DFT results

According to HSE06 + spin-orbit coupling, hole carriers in β-SrCN2 (R-3m, rhombohedral) has a thermopower at 300 K for a doping level of 1e+18 cm⁻³ of 588 uV/K, a thermopower at 300 K for a doping level of 1e+19 cm⁻³ of 391 uV/K, a thermopower at 300 K for a doping level of 1e+20 cm⁻³ of 208 uV/K and a thermopower at 300 K for a doping level of 1e+21 cm⁻³ of 75 uV/K.
According to r2SCAN + spin-orbit coupling, hole carriers in HgF2 (Fm-3m, cubic) (remark: The undoped crystal's own electrons and holes change the coefficient by 10 μV/K or more up to 10¹⁸ per cm³ at 900 K, and the second set's often at heavier doping and lower temperature too. Those values hang on the gap, and on giving electrons and holes the same relaxation time. r2SCAN usually makes a gap too narrow. HSE06 gives these bands a gap of 2.48 eV) has a thermopower at 300 K for a doping level of 1e+18 cm⁻³ of 606 uV/K, a thermopower at 300 K for a doping level of 1e+19 cm⁻³ of 409 uV/K, a thermopower at 300 K for a doping level of 1e+20 cm⁻³ of 221 uV/K and a thermopower at 300 K for a doping level of 1e+21 cm⁻³ of 111 uV/K.
At the r2SCAN + spin-orbit coupling level, conduction electrons in CsGeTaS5 (P-1, triclinic) (remark: The undoped crystal's own electrons and holes change the coefficient by 10 μV/K or more up to 10¹⁸ per cm³ at 900 K, and the second set's often at heavier doping and lower temperature too. Those values hang on the gap, and on giving electrons and holes the same relaxation time. r2SCAN usually makes a gap too narrow. HSE06 gives these bands a gap of 1.70 eV) shows a thermopower at 300 K for a doping level of 1e+18 cm⁻³ of -533 uV/K, a thermopower at 300 K for a doping level of 1e+19 cm⁻³ of -335 uV/K, a thermopower at 300 K for a doping level of 1e+20 cm⁻³ of -143 uV/K and a thermopower at 300 K for a doping level of 1e+21 cm⁻³ of -21 uV/K.
At the r2SCAN + spin-orbit coupling level, conduction electrons in BaSnGeO5 (C2/c, monoclinic) shows a thermopower at 300 K for a doping level of 1e+18 cm⁻³ of -359 uV/K, a thermopower at 300 K for a doping level of 1e+19 cm⁻³ of -174 uV/K and a thermopower at 300 K for a doping level of 1e+20 cm⁻³ of -50 uV/K.